First-principles data

Formula & Space group & System & Theory & Remark & Change in the relaxed work of separation per Cr atom (its segregation energy from the crystal to the new surface, negative if it embrittles) [eV] & Relative change in the relaxed work of separation (from the pure crystal's) [%] & Relaxed work of separation (both faces together) [J/m²] \\
\hline
tantalum mononitride & P-6m2, #187 & cleavage fracture on a (10-10) plane decorated with Cr_Ta substitutional defects, WC-type structure, 2.95 Cr per nm² or 1 per 4 primitive cells of the plane, neutral cell, cut between atomic planes 1.70 Å apart, with N outermost on one side and Ta on the other & PBEsol on rescaled r2SCAN geometries & not checked against measurements; may be of another magnetic state; the clean faces are a reconstruction, which may need heat to form & -0.20 & -2.2 & 4.10 \\